Crystal & Space group & Functional & Result \\
\hline
rhombohedral W2TaVC4 & R-3m, no. 166 & SG4 & calculated electronic band gap 0.00 eV \\
NbNi2 & Immm & vdW-DF-C09 & ΔEf -0.26 eV atom⁻¹ \\